DFT results

interstitial N at the coincidence interface of Al-terminated θ-CuAl2(001) with TiN(001), one solute atom per 0.72 nm², matched at 1:4 surface cells, rotated by 0°, TiN strained by 0.3% and 0.3% by DFT-r2SCAN (remark: not checked against measurements; an idealized interface, with no sites tried inside the TiN) -> E_seg^FS, interstitial solute from bulk CuAl2 to the CuAl2 fracture surface (negative = bound) -0.08 eV
interstitial N at the metastable form of the coincidence interface of Al-terminated θ-CuAl2(001) with N-terminated WC-type TaN(0001), area per solute 1.08 nm², supercell with 3:15 surface cells, rotation angle 15°, in-plane strains in TaN of 0.1% and -3.7% by DFT-r2SCAN (remark: not checked against measurements; an idealized interface, with no sites tried inside the TaN; the clean interface may be only metastable; a lower structure may exist; the fracture surfaces are metastable; the conductor would break within itself first) -> interstitial-solute segregation energy to the TaN fracture surface from bulk CuAl2 (negative for favorable segregation) 2.12 eV